First-principles data

Hf2TeSe3 (space group P-3m1) was studied in PBE+D3(BJ), where its K0 equals 33 GPa. PbSbAsO6 (space group P-31c) was studied in SevenNet-l3i5 (machine-learned potential), where its K0 equals 99 GPa. Within SevenNet-0 (machine-learned potential), InGaAl2O6 (space group R3) is found to have a K0 of 189 GPa. Within PET-OMAD-S (machine-learned potential), In6N5As (space group R3) is found to have a K0 of 109 GPa. Hf3ZrSi4Se2S2 (space group I4mm) was studied in PET-OMAD-S (machine-learned potential), where its K0 equals 125 GPa. Within PBE+D3(BJ), BiSbSeTe2 (space group R3m) is found to have a K0 of 39 GPa. Ga2Al4As3Sb3 (space group Pm) was studied in PET-OMat-S (machine-learned potential), where its K0 equals 54 GPa. In4AlP3As2 (space group Cm) was studied in MACE-MPA-0 (machine-learned potential), where its K0 equals 67 GPa. Within PET-OMat-S+D3(BJ) (machine-learned potential), AsPS3 (space group P2_1/c) is found to have a K0 of 20 GPa. Within PET-OMAD-S+D3(BJ) (machine-learned potential), ZnSiN2 (space group R3m) is found to have a K0 of 192 GPa. zinc zirconate (space group R3c) was studied in PBEsol, where its K0 equals 174 GPa. cubic niobium(IV) carbide was studied in PET-MAD-S 1.6 (machine-learned potential), where its K0 equals 215 GPa. Measurements on NbC (Fm-3m) find a bulk modulus of 320 GPa (298 K, isothermal). MgSc4In2HfO12 (space group C2) was studied in MACE-MPA-0+D3(BJ) (machine-learned potential), where its K0 equals 111 GPa. Pb2Si3C5 (space group C2) was studied in PET-OMat-S (machine-learned potential), where its K0 equals 154 GPa. Sn2SiGeO8 (space group Pmmm) was studied in r²SCAN, where its K0 equals 239 GPa. Within PET-OMat-S (machine-learned potential), CoNiCu (space group C2/m) is found to have a K0 of 175 GPa.